Simulation summary

| compound | case | functional | remark | fraction of surface area covered by the molecules' vdW spheres | diameter of the largest gap in the layer [Å] | average elevation of the molecules' outermost atoms above the surface [Å] |
|---|---|---|---|---|---|---|
| clean ruthenium (0001) surface | inhibitor layer of imidazole (bound by imidazole → C3H3N2* + ½ H2), 1.57 nm² supercell, coverage of 0.6 molecules/nm² | r2SCAN+rVV10 | this form may be reached only by further steps | 0.17 | 9.7 | 2.6 |